Calculated properties

OH-terminated α-cristobalite SiO$_2$(101) with 4.9 OH nm⁻² as single silanols, reaction O-AlMe2* + H2O2 → O-AlMe(OOH)* + CH4 (co-reactant's ligand exchange; following O-H* + AlMe3 → O-AlMe2* + CH4; the grafted Al is bonded to one O and one OH of the surface), computational cell spanning 1.63 nm^2 by r2SCAN+rVV10 => highest occupied level of the slab (before the step, relative to vacuum) -6.67 eV, lowest unoccupied level of the slab (before the step, relative to vacuum) -1.56 eV, change in the cell's outward dipole (at the transition state, from the surface before the step) 0.13 e Å
a-Si$_2$N$_2$O slab carrying 1.7 NH$_2$, 3.4 OH and 3.4 NH per nm² of surface, etch step (*O)Si(OH)3 + H2O(g) → *OH + Si(OH)4(g) (H2O breaking the last Si-O back bond; once the site has reacted with 2 H2O), reaction site: Si, initial bonds to O: 1.62, 1.62, 1.63 and 1.63 Å, bond broken: 1.62 Å, cell area: 1.18 nm² by r2SCAN+rVV10 (remark: one patch of a glass that a learned potential made; one site of one small amorphous model; the surface is metastable, as it has a lower form) => highest occupied level of the slab (before the step, relative to vacuum) -5.84 eV, lowest unoccupied level of the slab (before the step, relative to vacuum) -1.36 eV